First-principles data

The Sc_Mo defect (site 2 of 3) in Mo3TaSe6Te2 [No. 156] (1 out of 9) was studied in rVV10 (remark: doubtful), where its net magnetic moment of the simulation cell (spin only) equals 0.941 μB.